Computed values

Within r2SCAN, ZrTa2Ga4 (I4/mmm) is found to have a shortest Ga–Ga bond length of 2.57 angstrom, a shortest Ta–Ta bond length of 2.74 angstrom and a nearest-neighbour bond length d(Zr–Ga) of 2.83 angstrom.